Computed values

At the PET-MAD-S 1.6+D3(BJ) (machine-learned potential) level, C10H8BF2N2 (P-1) shows a shear modulus (VRH average) of 3.93 GPa, a Young's modulus E in the Hill approximation of 10.47 GPa and a Voigt-Reuss-Hill Poisson ratio ν_VRH of 0.332.
At the r2SCAN-L level, Pb2NbTaO6 (P4/mmm) (P = 4 GPa) shows an electronic density of states near the Fermi level (within about 0.2 eV) of 0.423 states/eV per atom.
According to GGA-PBEsol, hexagonal Y2O3 (P-3m1) (-3% [11-20] uniaxial strain, lateral dimensions fixed) has a CBM effective mass of 0.77 m_0.
According to DFT-LDA, RuB (P-6m2) (P = 6 GPa) has an electronic density of states near the Fermi level (within about 0.2 eV) of 0.257 states/eV per atom and a mean magnitude of the group velocity on the Fermi surface of 6.984 10⁵ m/s.
According to MS1, Nb3Co2RuSi3 (P3m1) (remark: doubtful: it includes the strain energy of another functional's geometry) has a formation energy per atom of -0.23 eV per atom.
According to r2SCAN+rVV10, YFe2Ge2 (I4/mmm) (on the lattice of YPt2Ge2) has an electronic density of states near the Fermi level (within about 0.2 eV) of 0.726 states/eV per atom, a spin polarisation in the vicinity of the Fermi level of -55.55 % and a largest single-site spin moment (m_max) of 2.805 μB.
According to r2SCAN meta-GGA, Pb5MgSe3Te3 (P3m1) (ε_biax = -1.5% in the (11-20) plane) has a strain-induced change in total energy of 3.500 meV per atom and an average in-plane stress (tensile positive) of -1.244 GPa.
At the HSE06+BSE level, YLuH2O2S2 (Pm) (+2.4% (001) biaxial strain, out-of-plane dimension fixed) shows a power reflection coefficient at 589 nm of 15.61 % and a refractive index at 589 nm of 2.306.
According to r2SCAN meta-GGA, InGa6P5As2 (R3m) has a CBM effective mass of 0.14 m_0.
According to PET-MAD-S 1.6 (machine-learned potential), NaIF6 (R-3m) has a V/N of 16.8 Å³ per atom.
At the HSE06 hybrid DFT level, MgCdZn4O6 (P3m1) shows a ρ of 5.398 g/cm3, a mean nearest-neighbor separation of 1.988 Å, a unit cell dimension a of 3.283 Å, a unit cell dimension c of 16.28 Å and an average distance from the O site to its 4 nearest neighbors of 2.022 Å.
According to r2SCAN meta-GGA, Ba3Sn2Ge2 (Immm) (on the lattice of Ba3Ga2Ge2) has an electronic density of states near the Fermi level (within about 0.2 eV) of 0.479 states/eV per atom.